a (10-10)-oriented Y2RuIn3 surface (P63/mmc) (15.0 Å film) was studied in r²SCAN+SOC (remark: doubtful: it includes the strain energy of another functional's geometry), where its surface energy γ equals 1.05 J/m2.
Within r²SCAN+D3(BJ)-ATM, a (100)-oriented Sc4Ga2O surface (I4/mmm) (10.4 Å film) is found to have a surface energy γ of 1.64 J/m2.
Within DFT (r2SCAN), a (11-20)-oriented BaPtZn surface (P63/mmc) (4.4 Å film) is found to have a surface energy γ of 0.64 J/m2.
The (100) surface of SrAl2Te4 (I422) (4.1 Å film) was studied in DFT-PBEsol, where its surface energy γ equals 0.23 J/m2.